Calculated properties

Formula; Space group; Case; Method; Result
CoNi3Si8; Pmmm; +1.5% biaxial strain in the (001) plane; DFT-r2SCAN; "DOS within ~0.4 eV of E_F 0.174 states/eV per atom; mean in-plane stress (negative in compression) 5.037 GPa"
ReV3S6Se2; P3m1; -; vdW-DF; "DOS within ~0.4 eV of E_F 0.563 states/eV per atom; spin polarization ratio near the Fermi energy -17.24 %; largest atomic spin magnetic moment 0.805 μB"